- otherwise H-covered Si(001)-2×1 with rebonded SB steps, reaction Ge2H6(g) → GeH3* + GeH3* (dissociative adsorption) at the two atoms of the upper terrace's last dimer (bare Si and bare Si), 4.73 nm² cell: transition-state theory on rev-vdW-DF2//r²SCAN+rVV10 (remark: r2SCAN+rVV10 missed its lab check on barriers) log10 r (r in s⁻¹ per free site), from the gas phase at 1 Torr and 400 °C 0.7, log10 r (r in s⁻¹ per free site), from the gas phase at 1 Torr and 600 °C 0.9, log10 r (r in s⁻¹ per free site), from the gas phase at 1 Torr and 800 °C 1.1, log10 r (r in s⁻¹ per free site), from the gas phase at 1 Torr and 1000 °C 1.2, log k (base 10, s⁻¹) referenced to the adsorbed state, T = 400 °C 9.3, log k (base 10, s⁻¹) referenced to the adsorbed state, T = 600 °C 10.0